{"compound": "LaIr2Ge2", "space_group": "#129", "method": "r²SCAN", "formation energy [eV per atom]": -0.87}
{"compound": "LiCrSiO4", "space_group": "#62", "method": "r2SCAN+U", "formation energy [eV per atom]": -2.71}
{"compound": "Sc4Rh3Sn", "space_group": "#38", "method": "r²SCAN", "formation energy [eV per atom]": -0.84}
{"compound": "Tl4In2Cr3Ti3Se16", "space_group": "P-1", "method": "r²SCAN", "formation energy [eV per atom]": -0.85}
{"compound": "Ti", "space_group": "P6/mmm", "method": "GGA-PBEsol", "formation energy [eV per atom]": 0.00}
{"compound": "ZnAl2SnP4", "space_group": "#82", "method": "r2SCAN+rVV10", "formation energy [eV per atom]": -0.50}
{"compound": "Pd5In2Ge", "space_group": "#55", "method": "r²SCAN", "formation energy [eV per atom]": -0.54}
{"compound": "BaSr2AgCdS3F3", "space_group": "P-4m2", "method": "r²SCAN", "formation energy [eV per atom]": -2.55}
{"compound": "Tl3Sc(AsO4)4", "space_group": "#12", "method": "r2SCAN+rVV10", "formation energy [eV per atom]": -1.49}
{"compound": "AcCoO3", "space_group": "Imma", "method": "r2SCAN+U", "formation energy [eV per atom]": -2.55}
{"compound": "NaTaSe2", "space_group": "R3m", "method": "r2SCAN+rVV10", "formation energy [eV per atom]": -1.10}
{"compound": "Bi2Te3", "space_group": "#166", "method": "HSE06+D3", "formation energy [eV per atom]": -0.26, "expt.": "formation enthalpy -77.4 kJ/mol, or -0.16 eV/atom (298 K)"}